Calculated properties

At the r2SCAN+rVV10 level, a Pca2_1 Hf0.5Zr0.5O2 (011) slab in vacuum (8 cation layers) (polar axis c, Hf and Zr in alternate planes, bare) (remark: this method missed its lab check; it may have no barrier to the lower form; only metastable) shows a cation interlayer relaxation Δd_7,8 vs. bulk (counted from the P+ surface) of -18.5 %.